{"compound": "Ni₂Pd₆Te (nickel palladium telluride)", "space_group": "C2/m", "system": "double counting: fixed, bands: pbesol, kelvin: 600", "method": "PBEsol+DMFT at 600 K with a fixed double counting, paramagnetic", "DMFT spectral gap in the paramagnetic state [eV]": 0.0, "DFT+DMFT mass enhancement factor": 2.08, "coefficient of the T-linear electronic heat capacity per formula unit in DMFT [mJ/(mol K²)]": 66.0, "largest persistent on-site moment along one axis in the paramagnetic DMFT solution [Bohr magnetons]": 0.77, "highest DMFT-calculated instantaneous local moment along the quantization axis [Bohr magnetons]": 1.07}
{"compound": "Sr₃Mo₂Al₃ intermetallic", "space_group": "Cmcm", "method": "r2SCAN", "atomic volume [A^3/atom]": 30}
{"compound": "SrGa2S4", "space_group": "Ama2", "method": "r2SCAN", "formation energy [eV/atom]": -1.4}
{"compound": "Pb2ScOsO6", "space_group": "C2/m", "method": "r2SCAN", "maximum atomic magnetic moment μ_max [Bohr magnetons]": 1.29, "saturation magnetization [T]": 0.00, "magnetic energy difference ΔE = E_other − E_FM (lowest-energy other order) [meV per magnetic atom]": -92}
{"compound": "Zr2GaC", "space_group": "P63/mmc", "method": "r2SCAN", "formation energy [eV/atom]": -0.8}
{"compound": "CaNiScO4", "space_group": "P212121", "method": "r²SCAN+U", "atomic volume [A^3/atom]": 11}
{"compound": "Mg5 P2 Si1", "space_group": "C2/c", "method": "r²SCAN+rVV10", "calculated E_g^dir [eV]": 1.05}
{"compound": "I7 Sc1 Te1", "space_group": "P1̄", "method": "r²SCAN+rVV10", "density ρ [g/cm3]": 4.89, "signed distance to the hull of all other phases (positive above) [meV/atom]": 7, "cohesive energy per atom [eV/atom]": 2.58}
{"compound": "SiTe2Se2", "space_group": "R-3m", "method": "r²SCAN+rVV10", "net magnetization [μ_B/atom]": 0.0}
{"compound": "V₉GaSn₂ intermetallic", "space_group": "P3̄c1", "method": "r2SCAN", "net magnetization [μ_B/atom]": 0.0}
{"compound": "LaSc₂Ge₃ (lanthanum scandium germanide)", "space_group": "Pnma", "method": "r2SCAN", "formation energy [eV/atom]": -0.7}
{"compound": "NaCu₃O₄ (sodium copper oxide)", "space_group": "Pm3̄n", "method": "r²SCAN+U", "net magnetization [μ_B/atom]": 0.1}